NaLuO$_{2}$ (0001) (R-3m, #166) was studied in r²SCAN, where its surface energy σ equals 1.01 J m⁻².
The (110) surface of BaPdS (P213) was studied in GGA-PBEsol, where its surface energy σ equals 0.54 J m⁻².
Ba$_{3}$Al$_{6}$Ge$_{2}$O$_{16}$ (001) (P1, #1) was studied in r²SCAN, where its surface energy σ equals 1.20 J m⁻².
The (112) surface of SrCu2Ge2 (I4/mmm) was studied in r2SCAN+rVV10, where its surface energy σ equals 1.14 J m⁻².
Mg$_{2}$BeSiB$_{2}$C$_{2}$ (01-12) (P3m1, #156) was studied in r²SCAN, where its surface energy σ equals 1.58 J m⁻².
The (012) surface of BaAgP3 (P212121) was studied in r²SCAN, where its surface energy σ equals 0.49 J m⁻².
Within r2SCAN+U, MoReO$_{6}$ (211) (Fm-3m, #225) is found to have a surface energy σ of 0.61 J m⁻².
K$_{3}$Nb$_{3}$O$_{6}$(BO$_{3}$)$_{2}$ (3-1-21) (P31m, #157) was studied in r²SCAN (remark: perhaps lowered by a distortion), where its surface energy σ equals 1.24 J m⁻².